Calculated properties

| Crystal | Space group | Case | Functional | Result |
|---|---|---|---|---|
| Rb6O2Se | P31m | T/K = 300 | r²SCAN+rVV10 | phonon frequency at which cumulative κ_lat reaches 50% of the total 25 cm^-1; phonon frequency at which cumulative κ_lat reaches 90% of the total 77 cm^-1 |
| C4H6N11NaO2 | C2/c | hole-type charge carriers | HSE06 with spin–orbit coupling | Seebeck coefficient S at T = 900 K and doping concentration 1e+18 cm⁻³ 728 μV K⁻¹; Seebeck coefficient S at T = 900 K and doping concentration 1e+19 cm⁻³ 530 μV K⁻¹; Seebeck coefficient S at T = 900 K and doping concentration 1e+20 cm⁻³ 332 μV K⁻¹; Seebeck coefficient S at T = 900 K and doping concentration 1e+21 cm⁻³ 130 μV K⁻¹ |
| Mo2Se3S | P3m1 | at 600 K | r²SCAN+rVV10 | cubic anharmonicity of the forces at classical thermal amplitudes as a percentage of the harmonic term 17; percentage of the inverse lifetime of heat-carrying phonons due to four-phonon collisions 4; tunnelling contribution as a percentage of thermal conductivity 0.00 |
| LiInP2O7 | P21 | - | r2SCAN meta-GGA | frequency of the strongest Raman-active phonon 255 cm^-1; strongest Raman peak area as % of total spectral area 10; Raman scattering efficiency of the most intense mode 17 ×10⁻⁹ per cm per sr; total Raman scattering efficiency 160 ×10⁻⁹ per cm per sr; average high-frequency dielectric constant ε∞ 2.60 |